DFT results

r²SCAN gives the (001) surface of W5Ge3 (I4/mcm) a work function of 4.5 eV.

r2SCAN, with faces that a learned potential relaxed and DFT didn't gives Sm2NiSiI (P-6m2) a formation energy of a 5 nm particle, from slabs that a learned potential relaxed and DFT didn't of -0.884 eV per atom.